Calculated properties

At the r2SCAN level, P substituting for Sc at the coincidence interface of Al3Sc(111) with Ti(0001) (one solute atom per 0.87 nm², matched at 1:4 surface cells, rotated by 0°, Ti strained by -1.6% and -1.6%) (remark: this method missed its lab check; an idealized interface, with no sites tried inside the Ti; the conductor would break within itself first) shows a Rice-Wang ΔW_sep per solute, solute retained on the cleaved Ti surface (< 0 embrittling) of -0.34 eV and a ΔW_sep (solute on the Ti fracture surface) of -0.06 J/m².
According to r2SCAN, boron at the Σ7 (111) twist boundary in face-centered cubic copper (one segregated atom for every 1.16 nm² of boundary) (remark: only its sign was checked against measurements) has a Rice-Wang change in work of separation per solute atom, solute left in its as-cleaved position (negative if embrittling) of 0.86 eV and a segregation-induced change in ideal work of fracture per unit area, solute staying at its as-cleaved site of 0.12 J/m².